NbV4Rh5 (space group P4/mmm) by optPBE-vdW (remark: doubtful: it includes the strain energy of another functional's geometry) -> E_f -0.37 eV atom⁻¹
K2Li2SeTe (space group P4mm) by r2SCAN -> E_f -1.34 eV atom⁻¹
C6H9GaF3NO (space group P2_1/c) by optPBE-vdW -> E_f -0.72 eV atom⁻¹
2H-WSSe by r²SCAN+rVV10 (remark: doubtful: it includes the strain energy of another functional's geometry) -> E_f -0.78 eV atom⁻¹
Mg2Ni2Si3 (space group C2/m) by PET-OMat-S (machine-learned potential) -> E_f -0.35 eV atom⁻¹
In2Ga5As7 (space group R3m) by AM05 (remark: doubtful: it includes the strain energy of another functional's geometry) -> E_f -0.30 eV atom⁻¹
HfTaW2Si4 (space group Pmmm) by HSE06 (remark: doubtful: it includes the strain energy of another functional's geometry) -> E_f -0.06 eV atom⁻¹
MgHgTe2 (space group Pmn2_1) by HSE06 -> E_f -0.65 eV atom⁻¹
LaTiNbO6 (space group P-31c) by HSE06 -> E_f -3.25 eV atom⁻¹
Mg4La2AuAg (space group Pm) by PET-OMat-S (machine-learned potential) -> E_f -0.39 eV atom⁻¹
SrCdO2 (space group P4/mmm) by RPA@r²SCAN -> E_f -2.10 eV atom⁻¹
Al3HfRh8 (space group P3m1) by PBEsol -> E_f -0.31 eV atom⁻¹
Zr2Ru3CoSi2Ge (space group Amm2) by PBEsol -> E_f -0.65 eV atom⁻¹
FeSeO (space group P2_1/c) by SOGGA -> E_f -0.63 eV atom⁻¹
plattnerite (PbO2) by SevenNet-0 (machine-learned potential) -> E_f -0.86 eV atom⁻¹ [experiment: formation enthalpy = -277.4 kJ/mol (plattnerite, 298.15 K)]
Y2Ru3Cu (space group R-3m) by revTPSS (remark: doubtful: it includes the strain energy of another functional's geometry) -> E_f -0.23 eV atom⁻¹
Ge2HfZrO6 (space group Pm) by PBEsol -> E_f -2.56 eV atom⁻¹
CoPd5Si3 (space group I-4m2) by rev-vdW-DF2 (remark: doubtful: it includes the strain energy of another functional's geometry) -> E_f -0.52 eV atom⁻¹
MoCo3Si5 (space group I-4m2) by PET-OMat-S (machine-learned potential) -> E_f -0.38 eV atom⁻¹
AgAu3Bi4O8 (space group Imm2) by PBEsol -> E_f -0.79 eV atom⁻¹
Co3Ni3Ge2Si4 (space group Pm) by MACE-MPA-0 (machine-learned potential) -> E_f -0.34 eV atom⁻¹
AlZn2SbO6 (space group R3) by HSE06 (remark: doubtful: it includes the strain energy of another functional's geometry) -> E_f -1.90 eV atom⁻¹
C10H15N3O8 (space group P1) by revTPSS (remark: doubtful: it includes the strain energy of another functional's geometry) -> E_f -0.48 eV atom⁻¹
Hg2Pb3SnS6 (space group P3m1) by LDA (remark: doubtful: it includes the strain energy of another functional's geometry) -> E_f -0.66 eV atom⁻¹
BiHf5N4 (space group C2/m) by PET-OMat-S (machine-learned potential) -> E_f -1.19 eV atom⁻¹
AgGa6Sn (space group Cmmm), Cmmm order by PBEsol -> E_f 0.02 eV atom⁻¹
CuNCO (space group R-3) by r²SCAN+D3(BJ) -> E_f 0.28 eV atom⁻¹
Pb2Cd2S3Te (space group Amm2) by PBEsol -> E_f -0.38 eV atom⁻¹
CrPt (space group P4/mmm) by SOGGA -> E_f -0.22 eV atom⁻¹
Ag7Ga (space group Pmmm) by r2SCAN -> E_f 0.00 eV atom⁻¹
MgCdZnS3 (space group P6_3mc) by r2SCAN -> E_f -1.12 eV atom⁻¹
Sc2SbS (space group R-3m) by LDA -> E_f -1.54 eV atom⁻¹